When AgTeCl3F3 (Fmm2) is calculated with HSE06 hybrid DFT (remark: doubtful: it includes the strain energy of another functional's geometry), the ΔH_mix relative to AgTeF6 (Fm-3m) and AgTeCl6 (Fm-3m) is -6.532 meV per atom.